Calculated properties

[HISS] rhombohedral LaAlO3, vanadium replacing Al, total spin moment of 2 μB in the 0 charge state and 3 μB in the -1 charge state: ΔQ (0/-1) = 1.76 amu^½ Å, maximum atomic displacement between charge states 0 and -1 = 0.07 Å
[r2SCAN] alpha-quartz SiO2 in P3221, P on Si's site next to a vacancy of Si, net spin 2 μB at charge +1 and 1 μB at charge 0: ΔQ (+1/0) = 8.10 amu^½ Å, maximum atomic displacement between charge states +1 and 0 = 1.19 Å
[DD-r2SCAN] beta-Ga2O3 in C2/m, Al replacing Ga next to an O monovacancy, 6 O around the Ga site (mean 2.00 Å) and 4 Ga around the O site (mean 2.01 Å), M = 0 μ_B for charge +2, 1 μ_B for charge +1, charge +1 in its metastable form (remark: one charge is never the lowest (negative U); it has rearranged away from the named sites; the pair isn't bound at some charges): ΔQ (+2/+1) = 2.98 amu^½ Å, maximum atomic displacement between charge states +2 and +1 = 0.18 Å
[DD-r2SCAN] baddeleyite (ZrO2), Pd replacing Zr, total spin moment of 1 μB in the -3 charge state and 0 μB in the -4 charge state (remark: it has rearranged away from the named sites): ΔQ (-3/-4) = 12.75 amu^½ Å, maximum atomic displacement between charge states -3 and -4 = 1.11 Å
[HISS] w-AlN, Ag replacing Al, total spin moment of 1 μB in the -1 charge state and 0 μB in the -2 charge state: ΔQ (-1/-2) = 1.76 amu^½ Å, maximum atomic displacement between charge states -1 and -2 = 0.22 Å
[HSE06] V_Ga near the interface of SiO2 on the polar faces of GaN, d = 5.9 Å from interface 1 into GaN, (0001) Ga-face of GaN abutting SiO2, NN: 4 N (remark: one site in one model; the defect moves or rebonds away from this site; this method missed its lab check; includes rebonding): ΔQ (+2/0) = 11.7 amu^½ Å
[DD-r2SCAN] wurtzite ZnO in P63mc, As on O's site, net spin 1 μB at charge +2 and 2 μB at charge +1, in a metastable form at charge +2 (remark: one charge is never the lowest (negative U); a lower electronic state was found): ΔQ (+2/+1) = 2.89 amu^½ Å, maximum atomic displacement between charge states +2 and +1 = 0.18 Å
[DD-r2SCAN] bixbyite In2O3 in Ia-3, Ga on In's site next to a vacancy of In, on the In site with 6 O neighbours at a mean 2.19 Å and the In site with 6 O neighbours at a mean 2.19 Å, net spin 0 μB at charge -1 and 1 μB at charge -2, in a metastable form at charge -1 (remark: one charge is never the lowest (negative U)): ΔQ (-1/-2) = 6.05 amu^½ Å, maximum atomic displacement between charge states -1 and -2 = 0.93 Å
[DD-r2SCAN] zircon (ZrSiO4), P replacing Si, net spin moment: 1 μB for charge 0, 0 μB for charge -1, metastable defect configuration for charge 0 (remark: one charge is never the lowest (negative U); it has rearranged away from the named sites): ΔQ (0/-1) = 7.26 amu^½ Å, maximum atomic displacement between charge states 0 and -1 = 0.99 Å
[DD-r2SCAN] 4H-SiC, Ti replacing Si next to interstitial H, k-type Si site, M = 1 μB (q = 0), M = 0 μB (q = -1), metastable structure at q = 0 (remark: one charge is never the lowest (negative U)): ΔQ (0/-1) = 1.12 amu^½ Å, maximum atomic displacement between charge states 0 and -1 = 0.12 Å
[DD-r2SCAN] monoclinic HfO2, N replacing O next to N replacing O, O sites with 4 Hf ligands, mean bond length 2.20 Å, and 4 Hf ligands, mean bond length 2.20 Å, net spin moment 1 μB when the charge is -1 and 0 μB when it is -2, metastable geometry at charge -2 (remark: one charge is never the lowest (negative U); the pair isn't bound at some charges): ΔQ (-1/-2) = 2.89 amu^½ Å, maximum atomic displacement between charge states -1 and -2 = 0.11 Å
[HISS] diamond cubic Si in Fd-3m, Bi on Si's site next to interstitial Si, net spin 1 μB at charge +2 and 0 μB at charge +1, in a metastable form at charge +1 (remark: one charge is never the lowest (negative U); it has rearranged away from the named sites; the pair isn't bound at some charges): ΔQ (+2/+1) = 2.82 amu^½ Å, maximum atomic displacement between charge states +2 and +1 = 0.48 Å
[HISS] cubic BAs in F-43m, interstitial H, net spin moment: 1 μB for charge 0, 0 μB for charge -1, metastable defect configuration for charge 0: ΔQ (0/-1) = 1.99 amu^½ Å, maximum atomic displacement between charge states 0 and -1 = 0.45 Å
[HSE06] extra O atom at an interstitial site near the amorphous Al2O3/amorphous InGa3Zn2O8 interface, depth of 6.9 Å in amorphous InGa3Zn2O8 from interface 2, 2 O neighbor(s) in charge state +2, 1 Ga and 2 In neighbor(s) in charge state -2 (remark: one site in one model; this method missed its lab check; includes rebonding): ΔQ (+2/+1) = 9.0 amu^½ Å
[HSE06] alpha-Al2O3 in R-3c, As on Al's site, net spin 1 μB at charge -1 and 0 μB at charge -2: ΔQ (-1/-2) = 2.87 amu^½ Å, maximum atomic displacement between charge states -1 and -2 = 0.34 Å
[HSE06] normally bonded Si-Si pair near the interface between SiO2 and the (001) face of Si0.5Ge0.5 constrained to the Si in-plane lattice parameter, 1.5 Å into the Si0.5Ge0.5 from interface 1, at a site bonded to 1 Ge + 1 O + 2 Si (remark: one site in one model; one charge is only metastable; this method missed its lab check; includes rebonding): ΔQ (+2/0) = 9.4 amu^½ Å
[HSE06] zinc-blende ZnSe, Au replacing Zn, total spin moment of 2 μB in the +1 charge state and 1 μB in the 0 charge state: ΔQ (+1/0) = 4.99 amu^½ Å, maximum atomic displacement between charge states +1 and 0 = 0.27 Å
[HSE06] extra O atom at an interstitial site near the amorphous HfO2/amorphous SiO2 interface, amorphous SiO2 layer, 4.0 Å away from interface 1, bonded to 2 oxygen when the charge is +2 and to 3 hafnium when it is -2 (remark: one site in one model; a metastable level; the defect moves or rebonds away from this site; its depth differs with its charge; this method missed its lab check; includes rebonding): ΔQ (0/-1) = 24.5 amu^½ Å
[HISS] wurtzite GaN, Ge replacing Ga next to Li replacing Ga, total spin moment of 1 μB in the 0 charge state and 0 μB in the -1 charge state: ΔQ (0/-1) = 1.95 amu^½ Å, maximum atomic displacement between charge states 0 and -1 = 0.26 Å
[r2SCAN] rutile SnO2, Os replacing Sn, total spin moment of 3 μB in the +1 charge state and 2 μB in the 0 charge state: ΔQ (+1/0) = 1.41 amu^½ Å, maximum atomic displacement between charge states +1 and 0 = 0.06 Å
[HSE06] interface-adjacent H interstitial in the Al2O3/Al0.25Ga0.75N(0001) heterostructure, 2.1 Å into amorphous Al2O3 from interface 2, N face (000-1) of Al0.25Ga0.75N against Al2O3, bonded to 1 O at charge +1 and to 2 Al at charge -1 (remark: one site in one model; one charge is only metastable; this method missed its lab check; includes rebonding): ΔQ (+1/0) = 4.0 amu^½ Å
[r2SCAN] C-type Y2O3, Sb replacing Y, Y site, CN = 6 (O), d_avg = 2.28 Å, M = 1 μB (q = -3), 0 μB (q = -4) (remark: it has rearranged away from the named sites; one charge is never the lowest (negative U); the same atoms are lower as another defect): ΔQ (-3/-4) = 3.15 amu^½ Å, maximum atomic displacement between charge states -3 and -4 = 0.23 Å
[HSE06] interstitial O near the interface of amorphous ZrO2 on amorphous Al2O3, 2.7 Å into the amorphous Al2O3 from interface 1, bonded to 1 Al + 1 O at charge +2, bonded to 2 Al + 1 Zr at charge -2 (remark: one site in one model; this method missed its lab check; includes rebonding): ΔQ (+2/0) = 13.4 amu^½ Å
[HSE06] V_C near the interface of SiO2 on the 4H polytype of SiC, (11-20) face, 4H-SiC, 0.8 Å in from interface 2, bonding 1 O + 3 Si (remark: one site in one model; one charge is only metastable; the defect moves or rebonds away from this site; includes a wider rearrangement of the stack; this method missed its lab check; includes rebonding): ΔQ (0/-2) = 12.5 amu^½ Å